Calculated properties

Task: estimate the GGA-PBEsol result for tetragonal (P42/nmc) ZrO2 with Sn on 3.12% of the cation sites (stress-free, one quasi-random Zr31SnO64 cell) (remark: the same calculation in r2SCAN+rVV10 missed its lab check).
Answer: mean static relative permittivity at constant strain 57.4, lowest principal low-frequency permittivity at constant strain, electronic plus ionic 29.7, intermediate principal static dielectric constant (strain-clamped) 70.1 and maximum principal static dielectric constant, strain-clamped 72.4

Q: What does HSE06 on r2SCAN geometries give for an H atom (neighbours Ga at 1.59 Å (which has 3 O), Ga at 1.82 Å (4 O); nearest O at 2.44 and 2.50 Å; H at 2.21 Å) at an O vacancy holding two H (charge 0; as two H on metals; the missing O was bonded to 1 In and 2 Ga; nearest metals Ga at 2.0 Å, Ga at 2.0 Å, In at 2.4 Å, Zn at 2.9 Å and Zn at 3.0 Å) in amorphous-phase InGaZnO₄ (remark: such values missed their lab check, which had only other elements; a learned potential made the glass)?
A: The C_Q (e²qQ/h) of ²H is 0.093 MHz and the η (EFG) is 0.11.

Q: What does HSE06 + transition-state theory with r2SCAN prefactors give for an O vacancy in amorphous In-Ga-Zn oxide (In:Ga:Zn = 4:2:3) (168-atom sample no. 6) (remark: a learned potential made the glass; not checked against measurements; corrected for the glass's own relaxation)?
A: The activation energy for defect diffusion (charge +2, 100–400 °C) is 1.23 eV and the log10 D_0 (cm²/s), q = +2, 100–400 °C is -0.9.

Task: estimate the PBE0-D3(BJ)//ωB97X-D3(BJ) result for gaseous SiH2(PMe3) (name: dihydrido(trimethylphosphine)silicon) (remark: not checked against measurements).
Answer: vertical ionization potential 7.21 eV and adiabatic ionization potential 6.51 eV

Q: What does PBEsol (partly with r2SCAN force constants) + T-matrix and Boltzmann transport give for hafnium substituting for silicon (HfSi) in zinc blende silicon carbide (N_defect = 1E+20 cm-3, zero defect charge) (remark: the same calculation in r2SCAN missed its lab check; from a small supercell, whose images affect the defect strongly)?
A: The 200 K lattice thermal conductivity is 190 W/(m·K), the 400 K lattice thermal conductivity is 133 W/(m·K) and the 600 K lattice thermal conductivity is 100 W/(m·K).

Q: What does LAK + Landauer transport give for Ag solute at the Σ13(320)[001] symmetric tilt grain boundary of fcc Cu (sitting substitutionally on Cu positions, solute excess counted as 1.45 solute atoms per nm²) (remark: the same calculation in r2SCAN missed its lab check on pure metals' clean boundaries; may not be converged)?
A: The solute-induced increase in specific grain boundary resistance is 0.021 fΩ m², the resistance–area product (RA) is 0.141 fΩ m², the mean electron reflectivity is 14.1 % and the area-normalized Landauer conductance is 0.9979 ×10¹⁵ S/m².

Task: estimate the optB88-vdW//rev-vdW-DF2 result for Ta₃I₇ (Cmce) (remark: not checked against measurements).
Answer: heat of formation (from solid Ta and I₂ gas) -0.80 eV atom⁻¹

Q: What does scalar-relativistic r2SCAN give for the isolated neutral Ga–Bi diatomic system (for the lowest-energy unrestricted determinant found)?
A: The net unpaired electron count at an internuclear distance of 0.35 Å is 2, the net unpaired electron count at an internuclear distance of 0.6 Å is 2, the net unpaired electron count at an internuclear distance of 0.7 Å is 2, the net unpaired electron count at an internuclear distance of 0.8 Å is 0.00, the net unpaired electron count at an internuclear distance of 0.9 Å is 0.00 and the net unpaired electron count at an internuclear distance of 1 Å is 0.00.

Q: What does ωB97X-D3(BJ) give for gaseous GeH2(PMe3) (name: dihydrido(trimethylphosphine)germanium)?
A: The vibrational zero-point energy is 3.515 eV.

Task: estimate the PBEsol ΔSCF on r2SCAN+rVV10 geometries result for a C atom (bonded to 3 H and Pt; 5.4 Å above the adsorbate-free surface's top heavy atom) of intact adsorbed Pt(MeCp)Me3 on Ir(111), with a quarter layer of O in fcc hollows (2×2) (coverage 0.98 per nm²) (remark: its lab check passed, but had no case like this; a charge-transfer final state, so the main line may lie higher).
Answer: carbon 1s electron binding energy below the Fermi level after calibration against a single experimental peak 284.16 eV

Q: What does B2GP-PLYP-D3(BJ)//ωB97X-D3(BJ) give for the gas-phase ion-pair formation e⁻ + POF → PO⁺ + F⁻ + e⁻ (remark: not checked against measurements)?
A: The thermodynamic energy threshold E_thr at 0 K is 10.54 eV.

Q: What does LC-ωPBE-D3(BJ)/SMD//B3LYP-D4 give for the aqueous cleavage of the Sn-O bond of Sn(OH)3-OGa(OH)2(H2O) (a cluster model of an oxide of In, Ga, Zn or Sn, such as IGZO or ITO) by H3PO4 (3 extra explicit H2O, [etchant] = 1 M, incoming ligand coordinates to the metal first) (remark: this method missed its lab check; includes the metal's uptake of water; the metal may hold too few waters; forms with a further bridge, which can be much lower, were left out)?
A: The ΔG(separated reactants → Int3, 25 °C) with the bond unbroken and a new metal-bound group other than H₂O is -85.9 kJ/mol and the Gibbs free energy of the product complex relative to the separated reactants at 25 °C is -43.5 kJ/mol.

Q: What does ωB97X-D3(BJ) give for gaseous ZnMeI (name: iodo(methyl)zinc)?
A: The zinc–carbon distance is 1.934 Å, the zinc–iodine distance is 2.416 Å and the angle C-Zn-I is 180 °.

Task: estimate the detailed balance with unit sticking on optB88-vdW//rev-vdW-DF2 result for c-[CH(SiCl₃)CHCHCHCH] adsorbed on TaSi₂(10-12) with Si termination (remark: the same calculation in rev-vdW-DF2 missed its lab check on binding energies).
Answer: log₁₀ of the desorption rate coefficient in s⁻¹ at 200 °C 6.2, log₁₀ of the desorption rate coefficient in s⁻¹ at 300 °C 8.5 and log₁₀ of the desorption rate coefficient in s⁻¹ at 400 °C 10.0

Task: estimate the harmonic transition-state theory on r2SCAN+rVV10//rev-vdW-DF2 result for the surface step H₂O* + Cl* → HCl* + OH* on the (111) face of rhodium (remark: the same calculation in rev-vdW-DF2 missed its lab check on barriers; only an estimate, as no saddle converged; the slab's lower magnetic state isn't used).
Answer: log10 of the forward rate constant in s⁻¹ at 200 °C, per site at unit coverages -3.7, log10 of the forward rate constant in s⁻¹ at 300 °C, per site at unit coverages -0.9, log10 of the forward rate constant in s⁻¹ at 400 °C, per site at unit coverages 1.1 and lg(k_rev/s⁻¹) at 300 °C, site-normalised, unit coverages 11.2

Q: What does transition-state theory on r2SCAN+rVV10 give for the etch step (*Ge)2(*SiH)SiH + H2O2(g) → (*Ge)(*SiH)SiH(OH) + *Ge(OH) (H2O2 breaking the Si-Ge back bond; Ge in place of two of the site's Si neighbours) on Si(100)-(2×1):H with one H on each dimer atom (surface area of 1.18 nm² per cell) (remark: this method missed its lab check on barriers; a lower path may exist; a structure isn't fully relaxed)?
A: The log10 r (r in s⁻¹ per free site) from the gas phase at 1 Torr, 25 °C is -8.2, the log10 r (r in s⁻¹ per free site) from the gas phase at 1 Torr, 250 °C is -3.7, the log10 r (r in s⁻¹ per free site) from the gas phase at 1 Torr, 600 °C is -1.0, the log10 of the unimolecular rate constant in s⁻¹ at 25 °C, adsorbed state to transition state is -2.5, the log10 of the unimolecular rate constant in s⁻¹ at 250 °C, adsorbed state to transition state is 3.8 and the log10 of the unimolecular rate constant in s⁻¹ at 600 °C, adsorbed state to transition state is 7.2.

Task: estimate the r2SCAN+rVV10 result for a freestanding (111)-oriented monoclinic Hf₀.₅Zr₀.₅O₂ (P21/c) thin film with a thickness of 3 cation layers (layer-by-layer Hf/Zr alternation, 4 O per surface exchanged for F (2 F per O) in a 49 Å² cell) (remark: not checked against measurements).
Answer: interlayer relaxation between cation layers 1 and 2 relative to the bulk (numbered from the surface, averaged over both faces) 2.9 %

Q: What does DD-PBE0 on HSE06 geometries give for the vacancy-hydrogen pair (V_In–Hᵢ) in bixbyite indium oxide (charge -1, spin 1/2, on the In site with 6 O at a mean 2.19 Å, about C1 symmetry, nucleus: O with 3 In at 2.18 to 2.29 Å, with the most spin) (remark: this charge is never the stable one)?
A: The ¹⁷O A_iso is -49.3 MHz, the ¹⁷O dipolar hyperfine coupling T (A∥ = a_iso + 2T) is -131 MHz, the nuclear quadrupole coupling constant of ¹⁷O is -13.4 MHz and the site spin magnetisation (Voronoi-cell integration) is 0.894 electrons.

Task: estimate the B2GP-PLYP-D3(BJ)//ωB97X-D3(BJ) result for the gas-phase dissociative electron attachment e⁻ + SiH2Et → SiH2 + C2H5⁻ (remark: not checked against measurements).
Answer: thermodynamic energy threshold E_thr at 0 K 2.96 eV

Q: What does ωB97M-V/SMD//B3LYP-D4 with no outer waters give for the monoanion [Au(SO₄)(H₂O)]⁻ in water solution (linear, singlet, ligand bound by 1 sulfuryl O; ligand, in any protonation state: sulfate)?
A: The q_IAO(Au) is 0.55 e, the sum of IAO partial charges over the atoms of the SO₄ ligand is -1.73 e, the q_IAO(H2O ligand) is 0.18 e and the highest IAO charge on any H atom is 0.453 e.

Q: What does HSE give for Gd–Sc co-doped polar o-phase ZrO₂ (Pca2_1) with Gd on 6.25% and Sc on 6.25% of cation sites, compensated by vacancies on 3.12% of O sites (stress-free, one Zr₂₈Gd₂Sc₂O₆₂ SQS, monodomain, 1 = long axis, 3 = polarization direction with fluorite as the nonpolar reference) (remark: not checked against measurements; a more distorted form of the stress-free polar phase is lower)?
A: The piezoelectric charge constant d33 is -0.9 pm/V, the piezoelectric charge constant d31 is -1.6 pm/V, the piezoelectric charge constant d32 is -3.1 pm/V, the piezoelectric charge constant d15 is -1.4 pm/V, the piezoelectric charge constant d24 is 8.7 pm/V and the substrate-clamped piezoelectric response d33,f along c is -2.36 pm/V.

Q: What does PBE0-D4//rev-vdW-DF2 give for gaseous Zn2(C5Me5)2 in the saturated vapor over solid Zn2(C5Me5)2 (molecular crystal in the P-1 structure, primitive cell of 2 formula units) (remark: the same calculation in rev-vdW-DF2 missed its lab check on differences between like compounds; melting and decomposition are ignored; this method overstates metal-organics' vapor pressures, on average over tenfold; a very soft mode may overstate the entropy and pressure)?
A: The mole fraction x at the 1 Torr vapor-pressure temperature is 1.

Q: What does r2SCAN + a Boltzmann size-effect model give for AlB2-type niobium diboride (P6/mmm) ((10-10) single crystal, in-plane transport perpendicular to [-12-10], fully diffuse surface scattering (p = 0)) (remark: not checked against measurements; its bulk resistivity comes from a calculation that missed its lab check)?
A: The square-wire resistivity at 295 K and 5 nm linewidth is 21.9 μΩ·cm, the square-wire resistivity at 295 K and 10 nm linewidth is 15.5 μΩ·cm and the square-wire resistivity at 295 K and 20 nm linewidth is 12.3 μΩ·cm.

Q: What does harmonic transition-state theory on optB88-vdW//rev-vdW-DF2 give for the reaction of adsorbed Mo(OH)Cl₄ with adsorbed H to give adsorbed MoCl₄ and H₂O on the Si-terminated hexagonal MoSi₂(10-11) surface (remark: the same calculation in rev-vdW-DF2 missed its lab check on barriers; the surface itself rearranges; the saddle is only one stage's, and another may be higher; DFT didn't follow the whole path)?
A: The log10 of the forward rate constant in s⁻¹ at 200 °C, per site at unit coverages is -7.5, the log10 of the forward rate constant in s⁻¹ at 300 °C, per site at unit coverages is -3.9, the log10 of the forward rate constant in s⁻¹ at 400 °C, per site at unit coverages is -1.4 and the lg(k_rev/s⁻¹) at 300 °C, site-normalised, unit coverages is 5.6.